Ti2RhSi2 [P4/mbm], (100) surface, 12.2 Å film by optB86b-vdW => workfunction 4.29 eV